Calculated properties

TiTa2V3N6 (titanium tantalum vanadium nitride) (P3m1, no. 156) / hybrid DFT (HSE06) / density of states within about 0.4 eV of the Fermi level 0.206 states/eV per atom